r²SCAN+rVV10 gives the reaction H2O → OH* + H* (dissociative adsorption) on clean α-quartz SiO₂(0001) with its dangling bonds closed by Si-O-Si linkages (1.44 nm² cell) (remark: not checked against measurements) a reaction energy from infinitely separated reactants to the product, best site found of -0.70 eV.

rev-vdW-DF2 gives the reaction cyclo[CH(SiI2)CHCHCHCH]* → cyclo[CH(SiI)CHCHCHCH]* + I* on Mo/Si-terminated tetragonal MoSi2(110) (remark: not checked against measurements) a reaction energy relative to isolated adsorbed species, without coadsorbate interactions of -0.24 eV.

r²SCAN+rVV10//rev-vdW-DF2 gives splitting of Co(PF₃)₂* into Co(PF₃)* + PF₃* on the mixed cobalt/silicon-terminated CoSi₂(110) surface (remark: this method puts whole depositions too far uphill) a reaction energy relative to isolated adsorbed species, without coadsorbate interactions of -1.81 eV.

optB88-vdW//rev-vdW-DF2 gives the reaction TiCpCl3* + SiCl3* → TiCpCl2* + SiCl4* on Si-terminated C49-TiSi2(021) (axes a < c < b) (remark: this method puts whole depositions too far uphill; an adsorbed state has a lower form, perhaps behind a barrier; the surface itself rearranges) a reaction energy relative to isolated adsorbed species, without coadsorbate interactions of -0.73 eV.

RPBE//rev-vdW-DF2 gives formation of cyclo[C(C)CHCHCHCH]* and H* from cyclo[C(CH)CHCHCHCH]* on the Rh(100) facet (remark: not checked against measurements) a reaction energy relative to isolated adsorbed species, without coadsorbate interactions of 0.00 eV.

rev-vdW-DF2 predicts that CH₃CH₂OH* dissociation to CH₂CH₂OH* and H* on Ru(0001) with 1.9 preadsorbed methylcyclopentadienyl groups per nm² (1.59 nm² cell) (remark: not checked against measurements) has a reaction energy relative to isolated adsorbed species, without coadsorbate interactions of -0.14 eV.

RPBE//rev-vdW-DF2 predicts that the reaction W(C6H6)2* → W(cyclo[CCHCHCHCHCH])(C6H6)* + H* on W(110) (remark: this method puts whole depositions too far uphill; an adsorbate's ring lies on the surface, and has nearly left its metal) has a reaction energy relative to isolated adsorbed species, without coadsorbate interactions of -3.76 eV.

RPBE//rev-vdW-DF2 gives the reaction CH₃CH₂OH* → CH₃CHOH* + H* on Ir(111) precovered with 1.9 hfac per nm² (1.61 nm² cell, hfac: hexafluoroacetylacetonate) (remark: not checked against measurements) a reaction energy relative to isolated adsorbed species, without coadsorbate interactions of 0.35 eV.

optB88-vdW//rev-vdW-DF2 predicts that the reaction HfH(cyclo[CCHCHCHCH])(Cp)* → HfH(cyclo[CCHCHCHCH])* + (Cp)* on Hf/N-terminated HfN(100) (remark: this method puts whole depositions too far uphill) has a reaction energy relative to isolated adsorbed species, without coadsorbate interactions of 0.46 eV.

RPBE//rev-vdW-DF2 gives the reaction Si2H6* → 2 SiH3* on Ni/Si-terminated NiSi(111) precovered with 2.6 PF3 per nm² (1.16 nm² cell) (remark: not checked against measurements) a reaction energy relative to isolated adsorbed species, without coadsorbate interactions of -1.11 eV.

RPBE//rev-vdW-DF2 gives I atom transfer from adsorbed AlHI₂ to the Al-terminated NiAl(100) surface, leaving AlHI* (remark: this method puts whole depositions too far uphill) a reaction energy relative to isolated adsorbed species, without coadsorbate interactions of -0.59 eV.

r²SCAN+rVV10//rev-vdW-DF2 predicts that the fragmentation of surface-bound Al(CH₃)₃ into Al(CH₃)₂ and CH₃ adsorbates on Al-terminated RuAl(100) after preadsorption of 13.0 × 10¹⁴ F atoms/cm² (1.07 nm² cell) (remark: this method puts whole depositions too far uphill; the surface itself rearranges; the layer rearranges into a higher form than its reference, and a lower one may exist) has a reaction energy relative to isolated adsorbed species, without coadsorbate interactions of -1.01 eV.

r²SCAN+rVV10 gives the etch step *SbH2 + *SbH → *Sb + SbH3(g) (SbH3 forming from SbH2 and a neighbouring SbH; once the site has reacted with 3 HBr) on bare (110) surface of GaSb (1.58 nm² cell) (remark: not checked against measurements; other bonds change too; the initial surface may have a lower form) a rxn energy (to sep. products) of 1.85 eV, a reaction energy (to the separated products, at the best site found) of 0.83 eV and an energy change to the adsorbed products prior to desorption of 1.13 eV.

r²SCAN+rVV10//rev-vdW-DF2 predicts that the dissociation of adsorbed MoOCl₄ into adsorbed MoCl₄ and O on Cl-precovered Mo(321) (7.2 Cl atoms per nm²) (1.11 nm² cell) (remark: this method puts whole depositions too far uphill; an adsorbed state may be short-lived; it may split as it lands; the layer rearranges into a higher form than its reference, and a lower one may exist) has a reaction energy relative to isolated adsorbed species, without coadsorbate interactions of -1.63 eV.

optB88-vdW//rev-vdW-DF2 gives the reaction CHCCHCHC* → CCHCHC* + CH* on Al-terminated Ni2Al3(10-11) (remark: not checked against measurements) a reaction energy relative to isolated adsorbed species, without coadsorbate interactions of -0.58 eV.

HSE06-D3(BJ)//r²SCAN+rVV10 gives the reaction ZrCp(NMe2)3 → Zr(C5H5)(NMe2)2* + NMe2* (dissociative adsorption) on bare monoclinic HfO₂(1̄11) (1.31 nm² cell) (remark: not checked against measurements) a reaction energy from separated reactants to product of -3.67 eV.

r²SCAN on r²SCAN+rVV10 geometries predicts that the reaction C-C + HBr → C-Br + H-C of one molecule with one C-C bond in a-C:H with 36 at.% H (modeled as C₉₆H₅₄) (at one 1.57 Å bond picked as typical, with the attacked C bonded to 1 H and 3 C, and the leaving C to 4 C at angles of 98°, 104° and 121° to the bond) (remark: the same calculation in r2SCAN+rVV10 missed its lab check on reaction energies; the glass is a bond-switching model; the product is barely a minimum) has a reaction energy relative to the gas-phase molecule and the pristine glass (negative = exothermic) of 4.51 eV.

r²SCAN+rVV10 predicts that the etch step (*Si)(*SiH)2SiF + H2O2(g) → (*SiH)2SiF(OH) + *Si(OH) (H2O2 breaking the Si-Si back bond) on Si(110), with one H on each top Si atom (1.25 nm² cell) (remark: not checked against measurements) has a product energy relative to the separated reactants of -4.86 eV.

r²SCAN+rVV10//rev-vdW-DF2 predicts that the reaction of adsorbed AlH₂ with adsorbed CuCl to form adsorbed AlH₂Cl and an adsorbed copper atom on Al/Cu-terminated θ-CuAl₂(101) (remark: this method puts whole depositions too far uphill) has a reaction energy relative to isolated adsorbed species, without coadsorbate interactions of -0.21 eV.

HSE06-D3(BJ)//r²SCAN+rVV10 gives the etch step *GaCl2 + *N + HF(g) + HF(g) → *GaCl2-F + *N-H + HF(g), where F is shared with Ga and Ga (HF splitting its H-F bond over GaCl2 and N, with a second HF as the proton's relay) on GaN(0001) with 0.75 ML Cl (relative to top-layer Ga) (1.05 nm² cell) (remark: not checked against measurements; other bonds change too; the polar slab has an unscreened field; the product isn't quite the equation's) a ΔEr from isolated reactants to desorbed products of 0.76 eV and an energy change from the separated reactants to the products as adsorbed, desorption not included of 0.73 eV.

PBE0-D3(BJ) on r²SCAN+rVV10 geometries gives the reaction Si-O + HBr → Si-Br + H-O of one molecule with one Si-O bond in amorphous silicon oxycarbide with 9% C and no H (modelled as Si42C10O64) (at one 1.63 Å bond picked as typical, with the attacked Si bonded to 4 O, and the leaving O to 2 Si at an angle of 134° to the bond) (remark: the same calculation in r2SCAN+rVV10 missed its lab check on reaction energies; the glass is a bond-switching model; the attacked bond doesn't fully break) a reaction energy relative to the gas-phase molecule and the pristine glass (negative = exothermic) of 1.21 eV.

RPBE//rev-vdW-DF2 gives the reaction Mo((CH3)3CN)2(N(CH3)2)2(NH3)* → Mo((CH3)3CN)2(N(CH3)2)2(NH2)* + H* on Mo/N-terminated β-Mo2N(001) (remark: this method puts whole depositions too far uphill; the program warned about an electronic state) a reaction energy relative to isolated adsorbed species, without coadsorbate interactions of -0.19 eV.

optB88-vdW//rev-vdW-DF2 predicts that the reaction Al(CH3CH(CH2)CH3)2(Cp)* → Al(CH3CH(CH2)CH3)2* + (Cp)* on Al-terminated D023-ZrAl3(110) (remark: this method puts whole depositions too far uphill) has a reaction energy relative to isolated adsorbed species, without coadsorbate interactions of -0.54 eV.

r²SCAN+rVV10//rev-vdW-DF2 predicts that the bond-breaking step that turns adsorbed SiClF₂ into adsorbed SiF₂ plus chlorine adatom on Si/Ti-terminated Ti₅Si₃(0001) (remark: not checked against measurements; run without spin, with rev-vdW-DF2's change with spin added; the program warned about an electronic state) has a reaction energy relative to isolated adsorbed species, without coadsorbate interactions of -1.27 eV.